Calculated properties

formula, case, method, remark, principal ⁸⁹Y hyperfine value (smallest in size) [MHz], principal ⁸⁹Y hyperfine value (middle in size) [MHz], principal ⁸⁹Y hyperfine value (largest in size) [MHz]
cubic Y₂O₃, "oxygen vacancy defect, charge +1, spin 1/2, about C1 symmetry, nucleus: Y with 5 O at 2.21 to 2.31 Å, with the most spin", HSE06, "hardly checked against measurements for such a metal; the orbital term is left out, and may be large; the isotropic part lacks core polarization", -53.8, -54.8, -72.9